Calculated properties

LaSn₂Ge₂ (space group P-3m1), on the lattice of LaGa2Ge2
functional: HSE06
theoretical band gap: 0.0 eV

In₂AlPSb₂ (space group I-4m2)
functional: LDA
shear modulus (Hill average): 28.43 GPa
Young's modulus (Hill average): 73.02 GPa
elastic constant C11: 100.0 GPa
elastic constant C12: 25.09 GPa
elastic constant C13: 43.61 GPa

Be₃CdSe₂Te₂ (space group C2)
functional: WC
remark: doubtful: it includes the strain energy of another functional's geometry
energy of mixing from Be2SeTe and Cd2SeTe in the I-42d structure: 27.01 meV/atom

LiAlSn (space group F-43m), on the lattice of LiAlGe
functional: PBEsol
bulk modulus: 107 GPa

C15b MgCu₄Sn
functional: OFR2
volume: 14 Å³ per atom

Cd₄Hg₃S₆Se (space group R3m)
functional: r2SCAN
volume: 26 Å³ per atom

GaAl₃P₃N (space group Amm2)
functional: HSE06
mean electron mass: 0.23 electron masses

Zn₇SeS₅Te (space group Cm)
functional: r²SCAN+D3(BJ)-ATM
theoretical band gap: 1.5 eV